Task: estimate the RPBE//rev-vdW-DF2 result for CNC(CH2)NC(ads) → CH2CNC(ads) + CN(ads) on Ni(111) (remark: not checked against measurements).
Answer: reaction energy for separately adsorbed reactants and products 1.30 eV

Q: What does optB88-vdW//rev-vdW-DF2 give for the reaction Ru(chd)(CO)3(g) + 3 [Al(N(CH3)2)3]2(g) → RuAl6(s) + chd(g) + 9 HN(CH3)2(g) + 9 CH3NCH2(g) + 3 CO(g) (chd: 1,3-cyclohexadiene) (remark: this method missed its lab check, putting depositions too far uphill)?
A: The reaction energy from total electronic energies is 23.05 eV, the thermodynamic driving force as ΔG of reaction at 200 °C, each gas at 1 bar is 7.39 eV, the thermodynamic driving force as ΔG of reaction at 300 °C, each gas at 1 bar is 4.39 eV and the thermodynamic driving force as ΔG of reaction at 400 °C, each gas at 1 bar is 1.42 eV.

Q: What does scalar-relativistic r2SCAN give for an isolated pair of neutral Na and Cs atoms (lowest electronic state found, classical scattering by the repulsive part of the potential, Na striking Cs at rest, by laboratory energy) (remark: not checked against measurements; the basis may hold a barely bound electron too tightly)?
A: The nuclear stopping cross section per target atom at a projectile energy of 3519 eV is 467 eV Å².

Task: estimate the r2SCAN+rVV10 result for an unsupported 5-cation-layer ZrO2 (110) slab cleaved from the monoclinic P21/c phase (uncovered surfaces) (remark: not checked against measurements).
Answer: modulus of the in-plane polar displacement uIP (cations relative to anions, slab centre) 0.022 Å and out-of-plane cation–anion polar displacement magnitude δ⊥ at the film center 0.001 Å

Task: estimate the PBEsol result for the band of the O-H stretch of OH bonded to two Al (the lower in wavenumber of 2 such; one mode per cell) at the reacting site before the step O-H* + SiCl4 → O-SiCl3* + HCl on hydroxylated alpha-Al2O3 (0001) carrying 15.3 × 10¹⁴ bridging OH/cm² (1.4 nm² surface cell) (remark: not checked against measurements).
Answer: IR intensity per cell with the field normal to the surface 6.8 km/mol

Q: What does rev-vdW-DF2//r2SCAN+rVV10 give for BuSH adsorbed on a free monolayer of MoS2 (molecularly adsorbed at 0.72 per nm²) (remark: not checked against measurements)?
A: The adsorption energy (negative if bound) is -0.48 eV.

Task: estimate the harmonic transition-state theory on optB88-vdW//rev-vdW-DF2 result for the reaction CO* → C* + O* on Al-terminated θ-CuAl2(001) precovered with 10.9 O per nm² (supercell area of 1.46 nm²) (remark: the same calculation in rev-vdW-DF2 missed its lab check on clean surfaces' barriers; the surface itself rearranges; the layer rearranges into a higher form than its reference, and a lower one may exist; the layer has a lower arrangement that the search missed; the saddle has no imaginary mode on a rigid slab; may include a further rebuilding of the surface; the saddle is mainly another motion than the bond's breaking).
Answer: log10 of the reverse rate constant in s⁻¹ at 300 °C, per site at unit coverages -18.7

Q: What does ωB97M-V/C-PCM//B3LYP-D4 give for H3O⁺-assisted cleavage of the Si–O bond by HF in water for the Si(OH)3-OSi(OH)3 cluster model of SiO2 (extra explicit H2O: 3, etchant: 1 mol/L, preassociated, mechanism: associative) (remark: this method missed its lab check)?
A: The G(INT3, adduct) − G(separated reactants) at 25 °C is 35.8 kJ/mol and the G(product complex) − G(separated reactants) at 25 °C is 6.1 kJ/mol.

Q: What does HSE06 (partly with r2SCAN force constants) + T-matrix and Boltzmann transport give for Ge on Sn's site in rutile SnO2 (P42/mnm) (neutral, 1e20 defects/cm³, averaged over directions) (remark: the same calculation in r2SCAN missed its lab check)?
A: The lattice contribution to the thermal conductivity at 200 K is 70.2 W m-1 K-1, the lattice contribution to the thermal conductivity at 400 K is 31.3 W m-1 K-1 and the lattice contribution to the thermal conductivity at 600 K is 20.1 W m-1 K-1.

Task: estimate the HSE06-D3(BJ)//r2SCAN+rVV10 with a ωB97M-V cluster correction result for the etch step (*O)3Si(OH) + HF(g) + HF(g) → (*O)2SiF(OH) + *OH + HF(g) (HF breaking the Si-O back bond, with a second HF as the proton's relay) on amorphous SiO2 surface bearing 1.4 free OH groups per square nanometer (at the Si atom initially coordinated to four O atoms at 1.62, 1.63, 1.65 and 1.66 Å, breaking the 1.66 Å bond, 1.45 nm² supercell) (remark: not checked against measurements; a lower adsorbed state, with the proton already passed, may exist; one patch of a glass that a learned potential made; one site of one small amorphous model; the surface is metastable, as it has a lower form).
Answer: total adsorption energy of the two co-adsorbed reactants (negative for exothermic adsorption) -1.20 eV

Q: What does RPBE ΔSCF on r2SCAN+rVV10 geometries give for a surface O atom (bonded to 3 Ir; 2.4 Å below the surface's top heavy atom; one of 6 alike) of clean IrO2(110) (remark: its lab check passed, but had no case like this; the thin slab distorts)?
A: The O 1s BE (vs. EF, one-point calibration to experiment) is 529.89 eV and the O 1s BE shift from the substrate signal is -0.42 eV.

Task: estimate the r2SCAN ΔSCF on r2SCAN+rVV10 geometries result for a C atom (bonded to H and 2 C, and to Ru of the surface; one of 2 alike) of intact adsorbed pyrrole on clean RuAl(110) (1.00 nm⁻² coverage) (remark: not checked against measurements).
Answer: core-level C 1s binding-energy shift (relative to C bonded to H and 2 C in gaseous pyrrole, after adding the adsorbate-free surface's work function) -1.04 eV, initial-state part of the C 1s shift (relative to C bonded to H and 2 C in gaseous pyrrole, after adding the adsorbate-free surface's work function) 2.03 eV and final-state (screening) part of the C 1s shift (relative to C bonded to H and 2 C in gaseous pyrrole, after adding the adsorbate-free surface's work function) -3.07 eV

Task: estimate the r2SCAN result for a Ga atom (bonded to 5 O; to 4 O without the defect; 3.80 Å from the defect) at an O vacancy (charge +2; the missing O was bonded to 2 In and 1 Zn; nearest metals In at 2.6 Å, In at 2.6 Å, Zn at 2.9 Å, Ga at 3.1 Å and In at 3.5 Å) in amorphous 3:1:1 indium-gallium-zinc oxide (remark: not checked against measurements; a learned potential made the glass; includes a lasting rearrangement of the glass; without the cell's charged background, about 0.2 eV higher per unit of positive charge; with the core hole its sign may differ).
Answer: initial-state Ga 1s core-level shift (CLS) from the mean Ga binding energy in the defect-free film 0.17 eV and initial-state ΔBE(Ga 1s) vs. the same atom without the defect -0.23 eV

Q: What does transition-state theory on r2SCAN+rVV10 give for the reaction C6H13S* → C6H12 + S* + H* at a full inhibitor layer of hexanethiol (bound by HexSH + OH* → C6H13S* + H2O; 4.2 per nm²) on amorphous HfO2 with 6.7 OH per nm² (1.19 nm² cell) (remark: this method missed its lab check on layers' densities and losses; one patch of a glass that a learned potential made; the loss may only thin the layer; with estimated vibrations)?
A: The log10 of the net rate per site in s⁻¹ at 150 °C, for this reaction in the absence of competing ones is -11.2, the log10 of the net rate per site in s⁻¹ at 250 °C, for this reaction in the absence of competing ones is -6.6, the log10 of the net rate per site in s⁻¹ at 350 °C, for this reaction in the absence of competing ones is -3.5 and the log10 of the net rate per site in s⁻¹ at 450 °C, for this reaction in the absence of competing ones is -1.2.

Q: What does harmonic transition-state theory on optB88-vdW//rev-vdW-DF2 give for the reaction AlCl4* → AlCl3* + Cl* on Al/Rh-terminated RhAl(110) (remark: the same calculation in rev-vdW-DF2 missed its lab check on barriers)?
A: The log10 of the forward rate coefficient in s⁻¹ at 200 °C is 6.5, the log10 of the forward rate coefficient in s⁻¹ at 300 °C is 7.5, the log10 of the forward rate coefficient in s⁻¹ at 400 °C is 8.3 and the log10 of the reverse rate constant in s⁻¹ at 300 °C, per site at unit coverages is 4.4.

Task: estimate the scalar-relativistic r2SCAN result for an isolated pair of neutral C and Hf atoms (lowest electronic state found, head-on collision, by centre-of-mass energy) (remark: not checked against measurements).
Answer: closest-approach distance at 300 eV 0.635 Å, closest-approach distance at 1000 eV 0.435 Å and closest-approach distance at 3000 eV 0.2888 Å

Q: What does optB88-vdW//rev-vdW-DF2 give for the reaction CH3CHO* → CH3CO* + H* on Al/Co-terminated CoAl(110) (remark: the same calculation in rev-vdW-DF2 missed its lab check)?
A: The Ea from the adsorbed reactant is 0.04 eV and the transition-state energy relative to the gas-phase reactant is -1.40 eV.

Task: estimate the PBEsol on HSE06 geometries result for W on Si's site in 4H-SiC (P63mc) (4H polytype, charge -1, spin 3/2, on the hexagonal site of Si, about C3v symmetry, nucleus: C with 4 Si at 1.88 to 1.91 Å, 4.74 Å from the atom with the most spin, mean of 3 alike) (remark: a mean over unlike nuclei or directions).
Answer: ¹³C Fermi contact term a 11.6 MHz, dipolar ¹³C hyperfine coupling constant T (A∥ = a_iso + 2T) 0.53 MHz and ∫(ρ↑ − ρ↓) dV over the atom's Voronoi cell 0.021 electrons

Q: What does rev-vdW-DF2//r2SCAN+rVV10 give for the reaction Cl(surface) + HF(g) → F(surface) + HCl(g) on Si(111) with one Cl on every top Si atom after Cl→F exchange of 2.6 per nm² (1.15 nm² supercell) (remark: r2SCAN+rVV10 missed its lab check on metals)?
A: The mean energy of reaction for building up this coverage from zero is -0.14 eV and the average reaction energy from 0.9 per nm² to this coverage is -0.14 eV.

Q: What does r2SCAN+rVV10 give for the etch reaction 1/2 Y2O3(s) + 3 HCl(g) + 2 CO(g) → YCl3(CO)2(g) + 1.5 H2O(g) of solid Y2O3 (Ia-3)?
A: The net reaction energy per atom removed is -0.02 eV.

Task: estimate the r2SCAN result for interstitial Au in diamond-cubic Ge (Fd-3m) (in the lowest form on its migration path) (remark: this method missed its lab check).
Answer: lowest eigenvalue of the elastic dipole tensor in charge state +1, with the Fermi level at the VBM (positive for lattice expansion) 8.7 eV, median eigenvalue of Pij for q = +1 and EF = Ev (positive = lattice expansion) 11.7 eV and largest elastic dipole eigenvalue at charge +1, Fermi energy at the valence-band maximum (positive if the lattice expands) 11.7 eV

Q: What does PBEsol on rescaled r2SCAN geometries give for a free-standing 1.17 nm thick (010) film of NiSi (nickel monosilicide) (Pnma) (7 atomic layers thick, [100] transport direction, T = 300 K) (remark: not checked against measurements)?
A: The width-normalised ballistic conductance for a chemical potential shift of -0.2 eV is 9.43 G₀/nm, the width-normalised ballistic conductance for a chemical potential shift of -0.1 eV is 9.31 G₀/nm, the width-normalised ballistic conductance for a chemical potential shift of +0.1 eV is 9.41 G₀/nm and the width-normalised ballistic conductance for a chemical potential shift of +0.2 eV is 9.13 G₀/nm.

Q: What does PBEsol + Landauer transport give for the Σ11 (332)[1-10] symmetric tilt grain boundary in rock-salt TiN (remark: the same calculation in r2SCAN missed its lab check on pure metals' clean boundaries)?
A: The Sharvin-corrected specific resistance is 1.11 fΩ m², the mean reflection coefficient for electrons is 59.2 % and the Landauer–Büttiker conductance per unit area is 0.5351 ×10¹⁵ S/m².

Task: estimate the harmonic transition-state theory on rev-vdW-DF2 result for the reaction N2H4* → NH2NH* + H* on Mo(110) precovered with 10.7 F per nm² (1.12 nm² cell) (remark: this method missed its lab check on clean surfaces' barriers; the layer has a lower arrangement that the search missed; the layer rearranges into a higher form than its reference, and a lower one may exist).
Answer: log10 of the forward rate coefficient in s⁻¹ at 200 °C 3.2, log10 of the forward rate coefficient in s⁻¹ at 300 °C 4.9, log10 of the forward rate coefficient in s⁻¹ at 400 °C 6.2 and log10 of the reverse rate constant in s⁻¹ at 300 °C, per site at unit coverages -2.0